First-principles data

Calculations on scheelite-type GdAsO4 (in the unit cell of GdTaO4) with PBEsol yield a ⟨d_NN⟩ of 1.836 angstrom and a ⟨d_NN⟩ (As site, 4-fold coordination) of 1.723 angstrom. Calculations on NiSi2 (Fm-3m) (+1.5% biaxial strain in the (001) plane, other dimensions held) with r2SCAN yield a ⟨d_NN⟩ of 2.355 angstrom, a shortest Ni–X distance (X in the first shell) of 2.355 angstrom and a longest Ni–neighbour distance in the first coordination sphere of 2.355 angstrom. Calculations on fcc Rh (uniaxial strain ∥ [110]: +2%, transverse dimensions constant) with r2SCAN yield a ⟨d_NN⟩ of 2.687 angstrom, a shortest Rh–X distance (X in the first shell) of 2.687 angstrom and a longest Rh–neighbour distance in the first coordination sphere of 2.740 angstrom. Calculations on orthorhombic Y2TiFe3Ge4 (C222) (in the unit cell of Y2MnFe3Ge4) with PBEsol yield a ⟨d_NN⟩ of 2.468 angstrom and a ⟨d_NN⟩ (Ti site, 4-fold coordination) of 2.439 angstrom. With r2SCAN, we obtain for rhombohedral CdSn4Se5 (R-3m) (in the unit cell of MgSn4Se5) a ⟨d_NN⟩ of 2.952 angstrom and a ⟨d_NN⟩ (Cd site, 6-fold coordination) of 2.873 angstrom. With r2SCAN, we obtain for tetragonal CsSn2Br5 (I4/mcm) (uniaxial strain ∥ [110]: +3%, transverse dimensions constant) a ⟨d_NN⟩ of 2.892 angstrom, a shortest Br–X distance (X in the first shell) of 2.703 angstrom and a longest Br–neighbour distance in the first coordination sphere of 3.207 angstrom. With r2SCAN, we obtain for tetragonal FeSi5 (I4/mcm) (in the unit cell of FeGa5) a ⟨d_NN⟩ of 2.496 angstrom and a mean first-shell distance ⟨R⟩ for the Si site of 2.697 angstrom. With r2SCAN, we obtain for monoclinic Ge3Bi6SbAs2 (C2/m) (in the unit cell of Sn3Bi6SbAs2) a ⟨d_NN⟩ of 3.058 angstrom and a ⟨d_NN⟩ (Ge site, 6-fold coordination) of 3.077 angstrom. With r2SCAN, we obtain for monoclinic NiAg5In4 (C2/m) (+2.4% (001) biaxial strain, out-of-plane dimension fixed) a ⟨d_NN⟩ of 2.720 angstrom, a shortest Ni–X distance (X in the first shell) of 2.622 angstrom and a longest Ni–neighbour distance in the first coordination sphere of 2.790 angstrom. Calculations on Nb2AlC MAX phase (P63/mmc) (+3.6% uniaxial strain along [11-20], other dimensions held) with r2SCAN yield a ⟨d_NN⟩ of 2.360 angstrom, a shortest C–X distance (X in the first shell) of 2.182 angstrom and a longest C–neighbour distance in the first coordination sphere of 2.213 angstrom. With PBEsol, we obtain for hexagonal FeNiP (P-62m) (in the unit cell of FeNiAs) a ⟨d_NN⟩ of 2.281 angstrom and a ⟨d_NN⟩ (P site, 9-fold coordination) of 2.401 angstrom. Calculations on orthorhombic C4H11NO2S (Pmn2_1) (shear strain of +1.12% between the [100] and [001] directions) with HSE06+D3 yield a ⟨d_NN⟩ of 1.155 angstrom, a shortest H–X distance (X in the first shell) of 1.018 angstrom and a longest H–neighbour distance in the first coordination sphere of 1.091 angstrom. Calculations on monoclinic SiO2 (Cc) (shear strain of +4.5% between the [010] and [001] directions) with HSE06 yield a ⟨d_NN⟩ of 1.606 angstrom, a shortest Si–X distance (X in the first shell) of 1.603 angstrom and a longest Si–neighbour distance in the first coordination sphere of 1.613 angstrom. Calculations on trigonal Hg3Zn3S4Se2 (P3m1) (uniaxial strain ∥ [11-20]: +1.5%, transverse dimensions constant) with HSE06 yield a ⟨d_NN⟩ of 2.466 angstrom, a shortest Zn–X distance (X in the first shell) of 2.344 angstrom and a longest Zn–neighbour distance in the first coordination sphere of 2.498 angstrom. With HSE06, we obtain for scheelite-type BaWO4 (I41/a) (-3.6% uniaxial strain along [001], other dimensions held) a ⟨d_NN⟩ of 1.933 angstrom, a shortest O–X distance (X in the first shell) of 1.782 angstrom and a longest O–neighbour distance in the first coordination sphere of 1.782 angstrom. Calculations on rhombohedral Pt2Se3 (R-3m) (-3% (0001) biaxial strain, out-of-plane dimension fixed) with r²SCAN+D3(BJ) yield a ⟨d_NN⟩ of 2.455 angstrom, a shortest Se–X distance (X in the first shell) of 2.411 angstrom and a longest Se–neighbour distance in the first coordination sphere of 2.492 angstrom. Calculations on trigonal CoIr2In3 (P-3m1) (in the unit cell of CoNi2In3) with PBEsol yield a ⟨d_NN⟩ of 2.653 angstrom and a ⟨d_NN⟩ (Ir site, 14-fold coordination) of 2.861 angstrom. Calculations on CrCoNi2 (C222) (on the lattice of CrRhNi2) with PBEsol yield a ⟨d_NN⟩ of 2.519 angstrom and a ⟨d_NN⟩ (Co site, 12-fold coordination) of 2.534 angstrom. Calculations on tetragonal Mo3Co4Ni5 (P4/mmm) (uniaxial strain ∥ [110]: -2.25%, transverse dimensions constant) with r2SCAN yield a ⟨d_NN⟩ of 2.458 angstrom, a shortest Ni–X distance (X in the first shell) of 2.458 angstrom and a longest Ni–neighbour distance in the first coordination sphere of 2.579 angstrom. With r2SCAN, we obtain for Co2Si3 (P-3m1) (on the lattice of Co2Al3) a ⟨d_NN⟩ of 2.379 angstrom and a mean first-shell distance ⟨R⟩ for the Si site of 2.592 angstrom. With PBEsol, we obtain for tetragonal SbB4N5 (I-4) (in the unit cell of AlB4N5) a ⟨d_NN⟩ of 1.594 angstrom and a ⟨d_NN⟩ (Sb site, 4-fold coordination) of 2.094 angstrom. Calculations on cubic Hf3Pt (Pm-3n) (in the unit cell of Ti3Pt) with r2SCAN yield a ⟨d_NN⟩ of 2.588 angstrom and a ⟨d_NN⟩ (Hf site, 14-fold coordination) of 2.921 angstrom. Calculations on orthorhombic Co7Pt (Fmm2) (in the unit cell of Ru7Pt) with PBEsol yield a ⟨d_NN⟩ of 2.630 angstrom and a ⟨d_NN⟩ (Co site, 12-fold coordination) of 2.672 angstrom. With r2SCAN, we obtain for orthorhombic Ru6Ag6CuNi3 (Fmm2) (shear strain of +2.25% between the [001] and [100] directions) a ⟨d_NN⟩ of 2.600 angstrom, a shortest Cu–X distance (X in the first shell) of 2.643 angstrom and a longest Cu–neighbour distance in the first coordination sphere of 2.965 angstrom.